DFT results

- I [C2], Te substituting for I (site 3 of 4), 1 in 24: rVV10 substitution energy 0.65 eV
- Al6N2P3As [Cm, monoclinic], O at the N position (site 1 of 2), 1 in every 6 substituted: SCAN+rVV10 net spin moment of the cell 1.001 μB, largest spin moment on one atom 0.134 μB
- Ge5Si4C [R3m, rhombohedral]: PET-OMat-S (machine-learned potential) elastic constant C44 47.63 GPa, Poisson's ratio (Hill average) 0.242, Vickers hardness (empirical estimate) 7.311 GPa, longitudinal speed of sound in a polycrystal 5.914 km/s, transverse speed of sound in a polycrystal 3.450 km/s, elastic Debye temperature 420.4 K
- In2Bi2Se5 [P-3m1, trigonal], neutral In on the Se site (next to 3 Bi and 3 In), 36 atoms per supercell, pure elements as reference: LDA defect formation energy 1.42 eV